Simulation summary

compound  symmetry  system  method  result  lab value
tetragonal SrFe2Se4  I4/m  +2.4% biaxial strain in the (001) plane, other dimensions held  HSE06  net magnetic moment μ 0.86 μ_B/atom  -
rhombohedral PbHg2ZnS4  R3m  -  HSE06  E_form -0.38 eV atom⁻¹  -
trigonal ZrSn2PtS8  P3m1  -  r²SCAN+rVV10  CBM effective mass 0.66 m0  -
cubic SrCaFePbO6  F-43m  -  PBEsol  R(589 nm) 37.98 %; refractive index at 589 nm 2.582; 589 nm extinction coefficient 1.955; refractive index at 193 nm 1.917; 193 nm extinction coefficient 1.362  -
cubic Ca6Cd2N  Fm-3m  -  BEEF-vdW  E_form -0.44 eV atom⁻¹  -
Pd5Mg  C2/m  -  HSE06  average volume per atom 15.1 A^3/atom  -
MnP-type ZrTe  -  +4.5% shear strain between [010] and [001]  HSE06  calculated band gap Eg 0.00 eV  -
orthorhombic MoRu5  Cmmm  -  SevenNet-l3i5 (machine-learned potential)  average volume per atom 14.3 A^3/atom  -
Cs2CaMn2Te4  C2/m  +0.8% biaxial strain in the (010) plane  r2SCAN  average volume per atom 37.7 A^3/atom  -
tetragonal UAsTe  P4/nmm  +3% biaxial strain in the (001) plane  PBEsol  electronic DOS in a window of about ±0.2 eV centered on the Fermi energy 2.843 states/eV per atom; near-EF spin polarization 88.29 %; largest atomic spin magnetic moment 1.965 μ_B; energy difference ΔE with respect to the unstrained lattice 14.85 meV per atom; mean in-plane stress σ∥ (positive = tensile) 3.214 GPa  unstrained UAsTe (UGeTe type, I4/mmm): ordered moment = 1.6 μB (for U)
cubic Ni4AgSe8  F-43m  +1.6% uniaxial strain along [111]  PBEsol  average volume per atom 19.7 A^3/atom  -
RbCoO6Br  P312  on the lattice of RbCoO6I  PBEsol  net magnetic moment μ 0.11 μ_B/atom  -